formula & symmetry & system & functional & cleavage energy [J/m^2] \\
\hline
monoclinic Hf$_{3}$S$_{2}$Se$_{3}$Te & Cm & 2D sheet, 1 monolayer & r²SCAN+D3(BJ) & 0.31 \\